Simulation summary

Calculations on Cd₄ZnSTe₄ (space group R3m) ((112̄0)-plane biaxial strain: -0.5%) with DFT-PBEsol yield a strain-induced change in total energy of 0.362 meV/atom and a mean in-plane normal stress in the tension-positive convention of -0.376 GPa. Calculations on MnHfSb₂ (manganese hafnium antimonide) (space group P3̄m1) with WC yield a density of electronic states g(E) within roughly 0.4 eV on either side of the Fermi level of 0.566 states/eV per atom, a spin polarization ratio near the Fermi energy of -2.12 % and a largest local magnetic moment (spin contribution) of 3.687 μB. With DFT-PBEsol, we obtain for K₄AuHCl₂ (space group P2/m) a cell volume per atom of 30.5 Å³ per atom. Calculations on LaPtSn2Si (space group I4mm) with DFT (r2SCAN) yield a lowest zone-centre optic mode frequency (negative when imaginary) of 67.49 cm^-1.